DFT results

| Crystal | Space group | Case | Method | Remark | Result |
|---|---|---|---|---|---|
| Ni2Ge(101) on top of PbSe(111) | - | - | r2SCAN+rVV10 with HSE06 band edges | this method failed a lab check: a barrier's change between two metals on one substrate | Schottky barrier height for electrons -0.08 eV |
| As2 Co1 La1 Ni1 | P4/nmm | - | r²SCAN | - | formation energy relative to the convex hull 44 meV per atom |
| Sb2Te3 | C2/m | Sb on Te's site, site 4i at 0.43 0 0.14 | HSE | further charges may be stable | E(+/-) - E_VBM 0.40 eV; E_CBM - E(+/-) 0.12 eV |
| MnCo2ZnC | P4/mmm | - | r²SCAN | - | shear modulus μ 78.2 GPa; Young's modulus E 203 GPa; A^U 0.70 |
| HfSiTe (hafnium silicon telluride) | P4/nmm | p-type transport | r2SCAN+SOC | The undoped crystal's own electrons and holes change the coefficient by 10 μV/K or more up to 10²¹ per cm³ at 300 K, up to 10²¹ at 600 K and up to 10²¹ at 900 K, and the second set's often at heavier doping and lower temperature too. Those values, of which some even have their sign reversed, hang on the overlap, and on giving electrons and holes the same relaxation time. r2SCAN can close a real gap. HSE06 gives these bands no gap | Seebeck coefficient (1e+18 cm⁻³ doping, 600 K) -4 μV K⁻¹; Seebeck coefficient (1e+19 cm⁻³ doping, 600 K) -4 μV K⁻¹; Seebeck coefficient (1e+21 cm⁻³ doping, 600 K) -6 μV K⁻¹ |
| Br6 K1 Pu1 V1 | P-31c | - | r2SCAN+U+rVV10 shifted to the HSE06 gap | - | ordinary-ray index of refraction at a wavelength of 589 nm 1.85; refractive index n in the crystallographic c direction at λ = 589 nm 1.78 |
| Mn1 Pt9 Ti2 | P4/mmm | - | r2SCAN+SOC | - | mL(Mn) with spins along the a direction 0.027 Bohr magnetons; μ_orb of Mn (spins ∥ c) 0.030 Bohr magnetons |
| gillardite (Cu3Ni(OH)6Cl2) | - | for T = 300 K | r2SCAN+U | - | tunnelling contribution as a percentage of thermal conductivity 5 |
| As4 Ir1 La2 Pd3 | P-4m2 | Ir-193 Mossbauer data | r²SCAN | - | quadrupole splitting ΔEQ of Ir -2.11 mm/s; electric field gradient Vzz at Ir -13.7 ×10²¹ V/m²; iridium electric field gradient (EFG) asymmetry parameter 0.00 |
| PbFI/BiClTe bilayer | - | - | r2SCAN+rVV10 with HSE06 band edges | - | Ec(PbFI) - Ec(BiClTe) 0.329 eV |
| NiAs-type lanthanum monoiodide | - | - | r2SCAN+rVV10 | - | density of electronic states at εF 0.18 per eV per atom |
| Ir2PtZn6 | P6/mmm | 193Ir Mössbauer spectrum | r²SCAN | - | quadrupole splitting ΔEQ of Ir -4.37 mm/s; electric field gradient Vzz at Ir -28.3 ×10²¹ V/m²; iridium electric field gradient (EFG) asymmetry parameter 0.00 |
| lead molybdenum sulfide Chevrel phase | - | - | r²SCAN | - | worst-axis ρ0λ 102 ×10⁻¹⁶ Ω m² |
| Au1 O8 P2 Tc1 | P-1 | - | r²SCAN | - | electric field gradient Vzz at Au -22.7 ×10²¹ V/m²; gold electric field gradient (EFG) asymmetry parameter 0.60; magnitude of CQ(Au) 300 MHz; highest pure quadrupole resonance frequency of gold 159 MHz |
| Ag1 Sc1 Sr1 Te3 | P2_1/m | - | r2SCAN+SOC | The undoped crystal's own electrons and holes change the coefficient by 10 μV/K or more up to 10¹⁸ per cm³ at 600 K and up to 10¹⁹ at 900 K, and the second set's often at heavier doping and lower temperature too. Those values hang on the gap, and on giving electrons and holes the same relaxation time. r2SCAN usually makes a gap too narrow. HSE06 gives these bands a gap of 0.81 eV | Seebeck coefficient S (undoped, DOS scattering, 900 K) 3 μV K⁻¹ |
| ordered InAs0.75P0.25 | P-43m | - | r2SCAN+rVV10 and r2SCAN | - | m*_pol (electron) 0.029 m₀ |
| LaTe(100) on a SiO2(001) (P4_12_12) substrate | - | - | r2SCAN+rVV10 | this method failed a lab check: work of separation | W_sep 0.64 J m-2 |
| As3 Co1 Ir4 La2 | P-4m2 | - | r2SCAN+SOC | - | μ_orb of La (spins ∥ c) -0.009 Bohr magnetons; mL(La) with spins along the a direction -0.004 Bohr magnetons |
| Au2 Bi1 Ca2 | Cmmm | Au-197 Mossbauer data | r2SCAN+rVV10 | - | quadrupole splitting ΔEQ of Au 3.04 mm/s; electric field gradient Vzz at Au 28.2 ×10²¹ V/m²; gold electric field gradient (EFG) asymmetry parameter 0.29 |
| Ba2WO3F4 | Cc | S on F's site, site 4a at 0.46 0.17 0.19, in the growth that favours it most | r2SCAN with HSE06 band edges | - | formation energy E_f of the defect with charge +2 for a Fermi level at the top of the valence band -3.06 eV |
| SrCrO3 (strontium chromite) | I4/mcm | - | r2SCAN+U | - | mean Sr Bader volume 14.8 Å³; mean Cr Bader volume 6.6 Å³; mean O Bader volume 11.4 Å³ |
| Cl5 Hg2 K1 | Cmcm | - | r2SCAN+rVV10 | - | magnitude of CQ(Hg) 62.9 MHz; highest pure quadrupole resonance frequency of mercury 34.1 MHz |
| Ge2 H4 Rb3 | C2/c | - | r2SCAN+rVV10 | - | mean atomic volume 29 A^3/atom |
| 4H-germanium | - | n-type conduction | HSE06+SOC | - | maximum S²σ/τ at 300 K 25 ×10¹⁰ W/(m K² s); maximum S²σ/τ at 900 K 130 ×10¹⁰ W/(m K² s) |